Calculations on KLaP4O12 (P21) with r2SCAN yield a band gap pressure coefficient of 127 meV/GPa, a calculated band gap volume deformation potential of -5.43 eV, a calculated V(∂E_g^dir/∂V) of -5.34 eV and a bulk modulus −V(∂P/∂V) of 42.9 GPa.